DFT-PBEsol run on Co6Pd (C2/m), (100) surface, 3.9 Å film finished: density of states within about 0.2 eV of the Fermi energy = 1.382 states/eV per atom, spin polarization P close to the Fermi level = -75.87 %, maximum local spin moment = 1.948 μB
HSEsol run on orthorhombic SnF2 finished: calculated VBM–CBM gap = 4.09 eV
SevenNet-l3i5 (machine-learned potential) run on ZrGeO4 (I41/a) finished: ΔH_f = -2.50 eV/atom
DFT-PBE run on Sn4S3O5 (P1) finished: average bond length from S to its 3 closest atoms = 2.545 Å